At the DFT (PBEsol) level, Sr2Mn2OTe2F2 (space group I4/mmm) shows a cell volume per atom of 19 A^3/atom.
According to PET-OMAD-S (machine-learned potential), Ta2Ru (space group I4/mmm) has a cell volume per atom of 16 A^3/atom.
At the AM05 level, La7In (space group Fm-3m, No. 225) (under uniaxial strain of +4.5% in the [110] direction) shows a cell volume per atom of 33 A^3/atom.
According to optB86b-vdW, Y2FeZnC (space group P4/mmm, No. 123) has a cell volume per atom of 18 A^3/atom.
According to DFT (r2SCAN), TaW3Mo4 (space group Pmmm, No. 47) (biaxial ε∥ = +0.75%, (100) plane) has a cell volume per atom of 16 A^3/atom.
According to rVV10, TaReS3Te (space group P3m1) has a cell volume per atom of 21 A^3/atom.
At the DFT (PBEsol) level, Be2SnSiAs4 (space group I-4, No. 82) shows a cell volume per atom of 20 A^3/atom.
According to r2SCAN+SOC, TiTa2Mo5 (space group I4/mmm, No. 139) has a cell volume per atom of 16 A^3/atom.
According to r2SCAN+D3(BJ)+SOC, Ba4BiAsO8 (space group Cmmm, No. 65) (under uniaxial strain of +0.75% in the [100] direction) has a cell volume per atom of 17 A^3/atom.
According to r2SCAN+D3(BJ), Ag2RhO2F (space group P-3m1, No. 164) has a cell volume per atom of 12 A^3/atom.
According to hybrid DFT (HSE06), Lu2ZrP3 (space group I4/mmm, No. 139) has a cell volume per atom of 20 A^3/atom.
At the DFT (r2SCAN) level, Sc2PdCu2 (space group I4/mmm) shows a cell volume per atom of 16 A^3/atom.